gas-phase dissociative ionization e⁻ + ZnCl2(SMe2) → ZnCl(SMe2)⁺ + Cl + 2 e⁻ by r²SCAN-D4//ωB97X-D3(BJ) (remark: not checked against measurements) → minimum energy thermochemically required for the reaction at 0 K 10.59 eV
dissociative electron attachment to gas-phase GeF2(OH)2 yielding GeF(OH)2⁻ + F by r²SCAN-D4//ωB97X-D3(BJ) (remark: not checked against measurements) → minimum energy thermochemically required for the reaction at 0 K 2.56 eV
gas-phase dissociative ionization e⁻ + Co(CO)(NO)(NCMe) → Co(NO)(NCMe)⁺ (rearranged) + CO + 2 e⁻, NCMe: acetonitrile by r²SCAN-D4//ωB97X-D3(BJ) (remark: not checked against measurements; a ground state's spin is unsure) → minimum energy thermochemically required for the reaction at 0 K 7.90 eV
dissociation of an isolated SnH2Br2 molecule into SnHBr2 and H⁻ upon capture of a free electron by B2GP-PLYP-D3(BJ)//ωB97X-D3(BJ) (remark: not checked against measurements) → minimum energy thermochemically required for the reaction at 0 K 2.37 eV